Calculated properties

MgAc₂O₄ (space group I4/mmm); r²SCAN; E_f: -3.3 eV atom⁻¹
PtMn₃C (space group P4/mmm); r²SCAN; E_f: -0.2 eV atom⁻¹
RbAuTe (space group Cmcm); HSEsol; E_f: -0.7 eV atom⁻¹
Y8Fe2As9 (space group C2/m); GGA-PBE; E_f: -1.3 eV atom⁻¹
zirconium diiodide (space group C2/m); r2SCAN+D3; E_f: -1.0 eV atom⁻¹ [expt.: ZrI2 (phase not stated): formation enthalpy = -259.41 kJ/mol (298 K)]
Li2MgPb5 (space group C2/m); r²SCAN; E_f: -0.1 eV atom⁻¹
MgZn2P2 (space group P-3m1); r²SCAN; E_f: -0.5 eV atom⁻¹
ReMn₂CoO₆ (space group P1̄); r2SCAN+U; E_f: -1.8 eV atom⁻¹
MnClF (space group Pmn2₁); r2SCAN+U+rVV10; E_f: -2.2 eV atom⁻¹
PdNiF₄ (space group P2₁/c); r²SCAN; E_f: -1.8 eV atom⁻¹
half-Heusler LiCdP (space group F-43m); r²SCAN; E_f: -0.6 eV atom⁻¹
RuGd₂Ge₂ (space group C2/m); r²SCAN; E_f: -0.8 eV atom⁻¹